Compound; Symmetry; Case; Method; Result; experiment
TiO2 (titanium(IV) oxide); I4/mmm; -; r²SCAN; "mass density 3.73 g/cm^3; energy above the convex hull of competing phases 44 meV/atom; cohesive energy of the solid 6.74 eV/atom"; "TiO2 (rutile, P42/mnm): cohesive energy = 6.6 eV per atom; TiO2 (tetragonal): density = 4.23 g/cm³ (298 K)"
CuFeS4Si; I-4; -; r²SCAN; "mass density 3.36 g/cm^3; energy above the convex hull of competing phases 54 meV/atom; cohesive energy of the solid 4.15 eV/atom"; -
K-Cu-Au compound K3Cu2Au12; Cmmm; (010) slab; r²SCAN; surface energy 0.33 J/m^2; -
AlC3LiSi2; Cmc2_1; -; r²SCAN; "mass density 3.00 g/cm^3; energy above the convex hull of competing phases 123 meV/atom; cohesive energy of the solid 5.48 eV/atom"; -
copper scandium oxide (CuScO3); Pnma; -; r²SCAN; "largest local moment 0.84 μ_B; magnetization 0.00 T"; -
GaVO4 (gallium orthovanadate); C2/m; -; PBEsol; compression modulus 150 GPa; -
CaMnO3 (calcium manganese oxide); R-3c; -; r2SCAN+U; "largest local moment 2.52 μ_B; magnetization 0.00 T; min(E_non-FM) − E_FM -33 meV per magnetic atom"; CaMnO3 (orthorhombic perovskite, Pnma): ordered moment = 2.75 μB (for Mn)
Mg-Pd-In-Sn compound Mg2Pd4InSn; R-3m; -; r²SCAN; compression modulus 124 GPa; -
Sr4Ta2O9; P-3c1; (0001) surface; r²SCAN; ionization potential 2.72 eV; -
rubidium niobium oxide (Rb5Nb12O32); P2/m; -; r²SCAN; "mass density 4.44 g/cm^3; energy above the convex hull of competing phases 4 meV/atom; cohesive energy of the solid 6.33 eV/atom; electronic density of states at the Fermi level N(E_F) 0.11 per eV per atom"; -
Heusler YCu2In; Fm-3m; -; r²SCAN; compression modulus 94 GPa; -
cesium thallium bismuth sulfide (Cs2TlBiS3); P-1; -; r2SCAN+rVV10; "area-averaged γ of the equilibrium crystal shape (ECS) 0.24 J/m^2; largest {hkl} Wulff area fraction 16 %; Wulff shape flatness 1.34; elongation of the crystal's equilibrium form 1.07; degree of sphericity of the equilibrium crystal habit 0.92; energy of formation of a 5 nm nanocrystal -0.805 eV/atom"; -
As4Ga2GeZn; I-4; -; a learned potential, on slabs that it relaxed and DFT didn't; "area-weighted surface energy of the Wulff shape (MLIP-relaxed slabs, no DFT relaxation) 0.92 J/m^2; area fraction of the dominant facet family in the Wulff shape (MLIP-relaxed slabs, no DFT relaxation) 59 %; Wulff shape flatness (MLIP-relaxed slabs, no DFT relaxation) 1.02; elongation of the Wulff construction from slabs optimized with a machine learning interatomic potential but not with DFT 1; equilibrium morphology sphericity (slabs optimised by ML potential, not by DFT) 0.94"; -
GeN3NaSi; Cc; -; HSE06; computed band gap 4.94 eV; -
BGe2Ni6; P-62m; (20-21) slab, no spin; r²SCAN; WF 4.86 eV; -
barium zirconium nitride (BaZr2N3); P-3m1; -; r²SCAN; "shear modulus μ 115 GPa; Young modulus 280 GPa"; -